Simulation summary

Q: What does r2SCAN give for Nb3TaAs2P2 in Cm, No. 8 (+1.5% biaxial strain in the (001) plane)?
A: The cell parameter a is 12.25 Å, the lattice parameter b is 3.443 Å, the lattice constant c is 6.723 Å, the ρ is 8.201 g/cm^3, the mean nearest-neighbour distance is 2.566 Å and the minimum first-shell coordination distance d_min of P is 2.532 Å.

Q: What does PBEsol give for MoCs2Br5I in I4mm, No. 107 (-0.75% biaxial strain in the (001) plane)?
A: The cell parameter a is 7.617 Å, the lattice constant c is 10.64 Å, the ρ is 4.779 g/cm^3, the mean nearest-neighbour distance is 2.833 Å, the minimum first-shell coordination distance d_min of Cs is 3.782 Å and the longest center-to-vertex distance in the Cs coordination polyhedron is 3.810 Å.